Simulation summary

Within DFT-LDA, SnRh2Ba [R-3m] (uniaxial [0001] strain of +0.75%) is found to have a DOS within ~0.2 eV of E_F of 0.728 states/eV per atom and a Fermi velocity averaged over the Fermi surface of 4.191 10⁵ m/s.